the aqueous cleavage of the Zr-N bond of Zr(OH)3-NHZr(OH)3 (a cluster model of the oxidised surface of a nitride of Zr) by water, 3 further explicit waters, in pure water, hydrolysis; ωB97M-V/SMD//B3LYP-D4 (remark: this method missed its lab check; no saddle was found, so a constrained structure stands in for it; includes the metal's uptake of water; the metal may hold too few waters; forms with a further bridge, which can be much lower, were left out); ΔE_elec(TS, Zr–N cleavage) vs. separated reactants: -148.8 kJ mol⁻¹